DFT results

Task: estimate the r²SCAN+rVV10 result for a vacuum-separated ZrO2 (-111) slab containing 6 cation layers and constructed from the monoclinic structure (space group P21/c) (Zr-site Be doping in the second metal layer, 1 Be and 1 vacant O site per 44 Å² of film, uncapped) (remark: not checked against measurements; includes a lasting rearrangement of the host; includes a move of the O vacancy to the surface).
Answer: solution energy per beryllium atom from wurtzite BeO, releasing monoclinic ZrO2 2.458 eV per Be and ΔE_vac(doped) − ΔE_vac(undoped) with ΔE_vac taken as dopant-side face minus far face -0.26 eV

Task: estimate the PBEsol on r²SCAN+rVV10 geometries result for a vacuum-separated Hf0.5Zr0.5O2 (101) slab containing 6 cation planes and constructed from the tetragonal structure (space group P42/nmc) (Miller indices w.r.t. a = 3.6, b = 3.6, c = 5.2 Å, alternating Hf/Zr planes, clean, 1 V_O and 1 Be_Hf per 45 Å², dopants in the outermost cation plane) (remark: not checked against measurements; the doped film is only metastable).
Answer: solution energy per beryllium atom from wurtzite BeO, releasing monoclinic HfO2 0.939 eV per Be and ΔE_vac(doped) − ΔE_vac(undoped) with ΔE_vac taken as dopant-side face minus far face -0.09 eV

Task: estimate the PBEsol on r²SCAN+rVV10 geometries result for an unsupported 6-cation-layer (100) slab cleaved from ferroelectric o-HfO2 (Pca21) (polar axis along c, 1×2 supercell, clean surfaces, 1 Be substituting for Hf in the second cation layer, 1 O vacancy, both per 51 Å² supercell) (remark: not checked against measurements).
Answer: solution energy per beryllium atom from wurtzite BeO, releasing monoclinic HfO2 1.230 eV per Be and ΔE_vac(doped) − ΔE_vac(undoped) with ΔE_vac taken as dopant-side face minus far face 0.14 eV